Calculated properties

V2TaNbO8 in Immm, neutral Ta-on-V antisite, 36-atom cell, from the pure elements; DFT (PBEsol); defect formation energy -1.11 eV